| Formula | Space group | Case | Functional | Theoretical band gap [eV] |
|---|---|---|---|---|
| Ba3HfZr2O9 | P-3m1 | - | vdW-DF3-opt2 | 3.31 |
| monoclinic AuKRbAs | P21/m | - | DD-PBE0 | 1.77 |
| SnSTe | R-3m | - | vdW-DF-cx | 0.00 |
| hexagonal ordered Si0.5Sn0.5 | P-6m2 | at 1 GPa | rMS-RPBEl | 0.37 |
| monoclinic BiCaS2Br | C2/m | - | r2SCAN+D3(BJ) | 2.35 |
| trigonal Zn2HgBe3Te6 | P3m1 | - | DD-r2SCANH | 1.75 |
| orthorhombic GaIn4PAs4 | Imm2 | -0.8% uniaxial strain along [010] | HISS | 1.09 |
| cubic WV3 | Fm-3m | - | rSCAN | 0.00 |
| K2NiF4-type Ca2SiO4 | I4/mmm | - | PBE0 | 6.90 |
| GaO | Immm | at 4 GPa | HSE06 hybrid DFT | 3.36 |
| monoclinic Zn4Mg2S2Te3Se | C2 | - | HISS | 2.55 |
| orthorhombic Ti2O | Pnnm | on the lattice of Zr2O | SCAN+rVV10 | 0.00 |